{"formula": "SiO₂ on polar GaN surfaces", "case": "Ga dangling bond (backed by three N) with added F (charge 0; at the interface at the Ga face (0001) of GaN; nearest its centre are F at 0.9 Å, Ga at 0.9 Å and N at 2.2 Å) in a stack", "xc": "PBEsol on HSE06 geometries", "remark": "atoms' shifts narrowly missed their lab check; one small model of the interface", "change in initial-state Ga 2p binding energy caused by the defect at one atom 3.2 Å from its centre [eV]": 0.02, "initial-state O 1s BE shift due to the defect for the atom with the lower of 2 distinct values 3.3 Å from its center [eV]": -0.30, "initial-state O 1s core-level shift (CLS) in binding energy due to the defect for a single atom at 3.3 Å from its centre (higher in value of 2 inequivalent sites there) [eV]": -0.21, "defect-induced Ga 2p BE shift without final-state effects (mean of 2 atoms 3.3 Å from the defect center) [eV]": 0.06, "change in initial-state Si 2p binding energy caused by the defect at one atom 3.4 Å from its centre [eV]": -0.15, "change in initial-state O 1s binding energy caused by the defect at one atom 3.6 Å from its centre [eV]": -0.25}